First-principles data

Si(111) slab with every first-layer Si singly terminated by H, S atom (in SH; bonded to H, and to Si of the surface) of reacted atomic S (turned into SH (with H from the slab, on Si)), θ = 0.87 nm⁻² / r2SCAN ΔSCF on r2SCAN+rVV10 geometries (remark: its lab check passed, but had no case like this; other products may be lower) / core-level S 2p3/2 binding energy (from the vacuum level of the adsorbate-free surface, calibrated to one measured line) 167.25 eV
zinc-blende ZnS(110), with one H2S for each top Zn, a third of them split into SH and H, surface S atom (bonded to 3 Zn, and to Zn of the adsorbate; 2.0 Å below the adsorbate-free surface's top heavy atom) beside the adsorbed product of the step S-H* + ZnEt2 → S-ZnEt* + C2H6, coverage 0.82 per nm² / HSE06 ΔSCF on r2SCAN+rVV10 geometries (remark: its lab check passed, but had no case like this; the surface is metastable, as it has a lower form; the product may have lower forms) / core-level S 2p3/2 binding energy (from the vacuum level of the adsorbate-free surface, calibrated to one measured line) 166.34 eV / core-level S 2p3/2 binding-energy shift (relative to the substrate's own line) -0.02 eV
bare amorphous Al2O3, S atom (in C2H5S; bonded to C, and to Al of the surface) of reacted EtSH (split into C2H5S (on Al) and H (on O)), coverage 0.90 per nm² / r2SCAN ΔSCF on r2SCAN+rVV10 geometries (remark: its lab check passed, but had no case like this; one small patch, and a learned potential made the glass; other products may be lower) / core-level S 2p3/2 binding energy (from the vacuum level of the adsorbate-free surface, calibrated to one measured line) 166.98 eV
bare, unpassivated (10-10) GaN, S atom (in F3S; bonded to 3 F, and to N of the surface) of reacted SF6 (split into F3S (on N), F (on N) and 2 × F (on Ga)), θ = 1.01 nm⁻² / HSE06 ΔSCF on r2SCAN+rVV10 geometries (remark: its lab check passed, but had no case like this; other products may be lower; less sure, as electrons probably drifted into a level that the hole pulls down) / core-level S 2p3/2 binding energy (from the vacuum level of the adsorbate-free surface, calibrated to one measured line) 173.64 eV
α-cristobalite SiO2(101) surface with 2.4 OSi(CH3)3 and 2.4 OH groups per nm², S atom (in F3S; bonded to 3 F, and to C of the surface) of reacted SF4 (split into CH3F3S (with CH3 from the slab, with no bond to the surface) and F (on Si)), θ = 0.61 nm⁻² / HSE06 ΔSCF on r2SCAN+rVV10 geometries (remark: its lab check passed, but had no case like this; one of several forms of this termination; other products may be lower) / core-level S 2p3/2 binding energy (from the vacuum level of the adsorbate-free surface, calibrated to one measured line) 173.62 eV
(0001) surface of AlN with three fluorine atoms for every four outermost aluminum atoms, S atom (bonded to H and C, and to Al of the surface; donating an H bond to F) of intact adsorbed EtSH, θ = 1.00 nm⁻² / HSE06 ΔSCF on r2SCAN+rVV10 geometries (remark: its lab check passed, but had no case like this; the slab has an unscreened polarization field; the slab's own field lowers the top's lines by roughly 0.55 eV against the substrate's; a bond of the surface opens) / core-level S 2p3/2 binding energy (from the vacuum level of the adsorbate-free surface, calibrated to one measured line) 169.99 eV
Ge(100)-(2×1) with one SH and one H coadsorbed on each dimer in a non-alternating arrangement along the row, surface S atom (bonded to H and Ge, and to Zn of the adsorbate; 0.2 Å below the adsorbate-free surface's top heavy atom) beside the adsorbed product of the step S-H* + ZnEt2 → S-ZnEt* + C2H6, θ = 0.78 nm⁻² / r2SCAN ΔSCF on r2SCAN+rVV10 geometries (remark: its lab check passed, but had no case like this; the product may have lower forms) / core-level S 2p3/2 binding energy (from the vacuum level of the adsorbate-free surface, calibrated to one measured line) 167.65 eV